Computed values

vdW-DF-C09 run on alpha-PbO2-type MgH2 finished: hole effective mass mh* harmonically averaged over directions = 1.171 m₀, shear modulus (VRH average) = 33.57 GPa, isotropic Young's modulus in the Voigt–Reuss–Hill (VRH) scheme = 81.81 GPa, polycrystalline Poisson's ratio ν (Hill average) = 0.218, polycrystalline longitudinal sound velocity = 7.996 km/s, S-wave velocity of the polycrystalline material = 4.799 km/s
DFT (PBEsol) run on Al5Ga3P6Sb2 (Cm, No. 8) finished: me* = 0.18 m₀